First-principles data

According to a learned potential, on slabs that it relaxed and DFT didn't, monoclinic CaHf$_2$SnS$_6$ in #11 has a mean surface energy of the equilibrium shape, from slabs that a learned potential relaxed and DFT didn't of 0.49 J/m², a share of the equilibrium shape on its main form of face, from slabs that a learned potential relaxed and DFT didn't of 36 %, a flatness of the equilibrium shape, from slabs that a learned potential relaxed and DFT didn't of 1.59, an elongation of the equilibrium shape, from slabs that a learned potential relaxed and DFT didn't of 1.45 and a sphericity of the equilibrium shape, from slabs that a learned potential relaxed and DFT didn't of 0.85.
At the r2SCAN meta-GGA level, tetragonal Fe$_9$Co$_2$Cu in #123 shows a density of 8.13 g/cm³, an energy above competing phases of 44 meV/atom, a cohesive energy of 4.66 eV/atom and a states at Fermi level of 0.59 per eV per atom.
According to r2SCAN+rVV10, the (0001) surface of hexagonal CoZn$_3$ in #194 has a work function of 4.59 eV.
According to HSE06 hybrid DFT, monoclinic Mn$_3$(AsO$_4$)$_2$ (manganese(II) arsenate) in #14 (remark: the magnetic order is undecided) has a net moment of 0.38 μB per atom.